Simulation summary

AgInSSe [R3m], (11-20) surface, 3.8 Å film / DFT (LDA) (remark: doubtful: it includes the strain energy of another functional's geometry) / γ_surf: 0.47 J m-2
BaS2 [Cmcm], (001) surface, 6.0 Å film / DFT (PBEsol) / γ_surf: 0.34 J m-2
CuPt-ordered InGaAs2 [R3m], (11-20) surface, 4.2 Å film / MACE-MPA-0 (machine-learned potential) / γ_surf: 0.42 J m-2
CuPt-ordered GaAs0.5Sb0.5(11-20) surface, 10.4-Å-thick slab / PBE+D3(BJ) (remark: doubtful: it includes the strain energy of another functional's geometry) / γ_surf: 0.69 J m-2
ZrNb2CN2 [I4/mmm], (001) surface, 6.7 Å film / DFT (PBEsol) / γ_surf: 1.39 J m-2
Ge2N2O(010) surface [#36], 5.8-Å-thick slab / PBE+D3 (remark: doubtful: it includes the strain energy of another functional's geometry) / γ_surf: 1.58 J m-2
rhombohedral Bi [R-3m], (11-20) surface, 18.1 Å film / MACE-MPA-0 (machine-learned potential) / γ_surf: 0.31 J m-2; vs experiment: Bi (phase not stated): mean surface energy 0.55 J/m² (523 K)
CMo2Si(100) surface [#31], 8.9-Å-thick slab / DFT (LDA) (remark: doubtful: it includes the strain energy of another functional's geometry) / γ_surf: 3.13 J m-2
IrRuSnZn(110) surface [#99], 6.6-Å-thick slab / PET-MAD-S 1.6 (machine-learned potential) / γ_surf: 1.52 J m-2
FeGePtSi(100) surface [#4], 9.4-Å-thick slab / DFT (PBE) (remark: doubtful) / γ_surf: 0.96 J m-2
Al3Co2(100) surface [#12], 7.4-Å-thick slab / DFT (PBEsol) (remark: doubtful: the cells may differ in a second way, such as a distortion that only some of them made, so their differences needn't come from the stated change) / γ_surf: 1.19 J m-2
corundum-type indium sesquioxide(0001) surface, 4.8-Å-thick slab / DFT (PBEsol) / γ_surf: 1.25 J m-2
C54 titanium digermanide(100) surface [#70], 3.7-Å-thick slab / DFT (PBE) / γ_surf: 1.35 J m-2
double perovskite La2LiO6Ta(010) surface, 8.6-Å-thick slab / vdW-DF-cx (remark: doubtful: it includes the strain energy of another functional's geometry) / γ_surf: 1.43 J m-2
AuInSn(001) surface [#12], 17.4-Å-thick slab / DFT (PBE) / γ_surf: 0.29 J m-2
SnGeO4 [P-421m], (001) surface, 12.2 Å film / DFT (PBEsol) / γ_surf: 2.35 J m-2